Crystal; Space group; Theory; Result
Ti8FeCu3; P4/mmm; DFT (r2SCAN); "Im ε_inter at ħω = 3 eV 15; Im ε_inter at ħω = 5 eV 8.4"
CoRhAl2; P4/mmm; DFT (r2SCAN); "Im ε_inter at ħω = 0.5 eV 43; Im ε_inter at ħω = 0.75 eV 26; Im ε_inter at ħω = 1 eV 26; Im ε_inter at ħω = 1.25 eV 23; Im ε_inter at ħω = 1.5 eV 20; Im ε_inter at ħω = 2 eV 16"
Gd6FeBi2; P-62m; r2SCAN+rVV10; "Im ε_inter at ħω = 3 eV 12; Im ε_inter at ħω = 5 eV 8.3"
Ti2Ni9Si; P4/mmm; DFT (r2SCAN); "Im ε_inter at ħω = 3 eV 18; Im ε_inter at ħω = 5 eV 8.3"
TiVCrMn; P4mm; DFT (r2SCAN); "Im ε_inter at ħω = 0.5 eV 52; Im ε_inter at ħω = 0.75 eV 39; Im ε_inter at ħω = 1 eV 27; Im ε_inter at ħω = 1.25 eV 28; Im ε_inter at ħω = 1.5 eV 21; Im ε_inter at ħω = 2 eV 16"
Hf2Zr2O; P4/mmm; DFT (r2SCAN); "Im ε_inter at ħω = 0.5 eV 24; Im ε_inter at ħω = 0.75 eV 35; Im ε_inter at ħω = 1 eV 33; Im ε_inter at ħω = 1.25 eV 28; Im ε_inter at ħω = 1.5 eV 24; Im ε_inter at ħω = 2 eV 29"
TaSn2; Fddd; DFT (r2SCAN); "Im ε_inter at ħω = 3 eV 18; Im ε_inter at ħω = 5 eV 15"
PrB2C2; P4/mbm; DFT (r2SCAN); "Im ε_inter at ħω = 3 eV 3.9; Im ε_inter at ħω = 5 eV 4.9"